DFT results

K2InPuCl6 (P21/c) | r2SCAN+rVV10 | ΔHf: -2.1 eV atom⁻¹
Sb2Se3 (R-3c) | HSE | theoretical smallest direct band-gap energy Eg,dir: 0.63 eV | theoretical band gap with SOC: 0.29 eV | theoretical minimum direct band gap with spin-orbit coupling: 0.41 eV [observed: Sb2Se3 (orthorhombic, Pnma): smallest direct gap = 1.17 eV (298 K); Sb2Se3 (phase not stated): band gap = 1.2 eV (direct, approximate)]